crystal & space group & method & computed energy gap [eV] \\
\hline
YbZrO3 & R3c & DD-r2SCANH with spin-orbit coupling & 1.06 \\
GaVRu2 & P4/mmm & r2SCAN meta-GGA & 0.00 \\